Within HSE06+D3, AuAlSiTe4 (space group I-4) is found to have a heat of formation of -0.2 eV per atom.

hexagonal MgTaN2 (space group No. 194) was studied in DFT-r2SCAN, where its absolute reflectance anisotropy between polarizations at 555 nm equals 1 points.

triclinic Li11Ni5Ge4O17F3 (space group No. 2) was studied in DFT-r2SCAN, where its density equals 4.85 g/cm³, its E_compound − E_competing phases equals 56 meV per atom and its atomization energy per atom equals 4.67 eV per atom.

rhombohedral HfAs2S2 (space group No. 166) was studied in DFT-HSE06, where its calculated E_gap equals 0.4 eV.

the (0 1 1) orthorhombic Sc2S3 surface (space group No. 71) was studied in DFT-r2SCAN, where its IP equals 6.4 eV.

rhombohedral MgGa2Ge2As2 (space group No. 166) was studied in r2SCAN+rVV10, where its volume per atom equals 21 Å^3/atom.

The (102) surface of Pd5GeSb (space group P4/mmm) was studied in r2SCAN+rVV10, where its electron work function equals 4.7 eV.

Within DFT-r2SCAN, the (1 1 2) tetragonal MnCo5Ge2 surface (space group No. 123) is found to have an electron work function of 4.6 eV.

Within r2SCAN+rVV10, rhombohedral ZnCN2 (space group No. 166) is found to have a heat of formation of -0.1 eV per atom.

Within G0W0 from PBEsol, hexagonal Cu2Te (space group No. 194) (start: PBEsol) is found to have a PBEsol+G0W0 quasiparticle lifetime of electrons 2 eV above the Fermi level of 8.5 fs, an electron inelastic mean free path at 2 eV (G0W0 on top of PBEsol) of 7.7 nm, a hole lifetime at 2 eV (G0W0 on PBEsol) of 9.0 fs, a hole λ_inel (2 eV, G₀W₀ on PBEsol) of 2.0 nm and an electron inelastic mean free path at 5 eV (G0W0 on top of PBEsol) of 2.3 nm.

Within DFT-HSE06, CuAu3Ga2Al2Te8 (space group P2/m) is found to have a calculated E_gap of 1.3 eV.

orthorhombic YHfN2 (space group No. 59) (spin-orbit: if heavy) was studied in Eliashberg theory (on r2SCAN's linear response, with PBEsol's spin-orbit correction), where its superconducting transition temperature from isotropic Eliashberg theory equals 2.8 K, its Tc (anisotropic Eliashberg, r2SCAN, any SOC correction included) equals 3.1 K, its electron-phonon coupling constant equals 0.53, its logarithmic moment ω_log of the Eliashberg spectral function at the r2SCAN level, after any spin-orbit correction equals 29.8 meV, its Sommerfeld coefficient γ (r2SCAN, SOC-corrected where applicable) equals 3.09 mJ/(mol K²) and its clean-limit λL (r2SCAN, SOC-corrected where applicable) equals 40 nm.